Calculated properties

When IrSc2Zn (Fm-3m, No. 225) is calculated with r2SCAN, the minimum optical phonon frequency ω_min at the Γ point (imaginary modes negative) is 95.16 cm^-1.
We ran PBEsol on CoSbTi2 (P21/m, No. 11) and found that its minimum optical phonon frequency ω_min at the Γ point (imaginary modes negative) is 92.28 cm^-1.
When BaCd2P2 (P-3m1, No. 164) (+3% biaxial strain in the (11-20) plane, other dimensions held) is calculated with r2SCAN, the minimum optical phonon frequency ω_min at the Γ point (imaginary modes negative) is 63.98 cm^-1.
We ran PBEsol on TiTaFeRh (F-43m) and found that its minimum optical phonon frequency ω_min at the Γ point (imaginary modes negative) is 160.2 cm^-1.
We ran SevenNet-l3i5 (machine-learned potential) on Ca3HfO7Ti (I4mm, No. 107) and found that its minimum optical phonon frequency ω_min at the Γ point (imaginary modes negative) is -155.7 cm^-1.
When Al3Lu9O2 (P-3m1, No. 164) is calculated with PET-OMat-S (machine-learned potential), the minimum optical phonon frequency ω_min at the Γ point (imaginary modes negative) is 46.39 cm^-1.
We ran PET-OMat-S (machine-learned potential) on As2Cu2Hf2SiSn (P-4m2, No. 115) and found that its minimum optical phonon frequency ω_min at the Γ point (imaginary modes negative) is 56.61 cm^-1.
We ran SevenNet-l3i5 (machine-learned potential) on Au2Sc3Si4 (C2/m, No. 12) and found that its minimum optical phonon frequency ω_min at the Γ point (imaginary modes negative) is -27.83 cm^-1.
When IrK4S4 (C2/m, No. 12) is calculated with MACE-MPA-0 (machine-learned potential) (remark: not the ground state), the minimum optical phonon frequency ω_min at the Γ point (imaginary modes negative) is 47.76 cm^-1.
When Al2Co2NiRu (P3m1, No. 156) is calculated with PET-OMat-S (machine-learned potential), the minimum optical phonon frequency ω_min at the Γ point (imaginary modes negative) is 144.2 cm^-1.
When O4PbSr2 (I4/mmm, No. 139) is calculated with BEEF-vdW, the minimum optical phonon frequency ω_min at the Γ point (imaginary modes negative) is -55.81 cm^-1.
When Cu4IrTi (F-43m, No. 216) is calculated with PBEsol, the minimum optical phonon frequency ω_min at the Γ point (imaginary modes negative) is 89.40 cm^-1.
We ran rVV10 on Bi2SSc2Tl2 (I4/mmm, No. 139) and found that its minimum optical phonon frequency ω_min at the Γ point (imaginary modes negative) is 27.14 cm^-1.
We ran r2SCAN on Cd2CsSb2Tl (P-3m1, No. 164) (remark: doubtful: it relaxed to a cell whose proportions differ from the given one's by over 8%) and found that its minimum optical phonon frequency ω_min at the Γ point (imaginary modes negative) is 37.49 cm^-1.
We ran PET-MAD-S 1.6+D3(BJ) (machine-learned potential) on Ag2SSnTe3Zn (Cm, No. 8) and found that its minimum optical phonon frequency ω_min at the Γ point (imaginary modes negative) is 36.53 cm^-1.
When AlIn3P2Sb2 (Amm2, No. 38) is calculated with PET-OMAD-S (machine-learned potential), the minimum optical phonon frequency ω_min at the Γ point (imaginary modes negative) is 36.11 cm^-1.
We ran PET-MAD-S 1.6 (machine-learned potential) on CsRbCd2Bi2 (P4mm) and found that its minimum optical phonon frequency ω_min at the Γ point (imaginary modes negative) is 33.59 cm^-1.
When NaCdCl3 (R-3) is calculated with PBEsol, the minimum optical phonon frequency ω_min at the Γ point (imaginary modes negative) is 59.31 cm^-1, the average high-frequency dielectric constant is 3.109, the directionally averaged long-wavelength refractive index is 1.763 and the optical anisotropy Δn (ne − no) is -0.050.
When Mn6SSeTe4 (P3m1) is calculated with MACE-MPA-0 (machine-learned potential), the minimum optical phonon frequency ω_min at the Γ point (imaginary modes negative) is 21.68 cm^-1.
We ran r2SCAN+D3(BJ) on C10H4F3NO2S (P21/c, No. 14) (at 4 GPa) and found that its minimum optical phonon frequency ω_min at the Γ point (imaginary modes negative) is 25.01 cm^-1.
We ran MACE-MPA-0 (machine-learned potential) on K2O2Pd (Cmc21, No. 36) and found that its minimum optical phonon frequency ω_min at the Γ point (imaginary modes negative) is 20.07 cm^-1.
When InNiO6Sc2 (R3, No. 146) is calculated with CHGNet 0.3.0 (machine-learned potential), the minimum optical phonon frequency ω_min at the Γ point (imaginary modes negative) is 129.6 cm^-1.
We ran PET-OMat-S+D3(BJ) (machine-learned potential) on Ge4In4STe3 (Pm, No. 6) and found that its minimum optical phonon frequency ω_min at the Γ point (imaginary modes negative) is 30.26 cm^-1.
When double perovskite Ba2MnWO6 (Fm-3m) is calculated with r2SCAN (remark: not the ground state), the minimum optical phonon frequency ω_min at the Γ point (imaginary modes negative) is 89.75 cm^-1.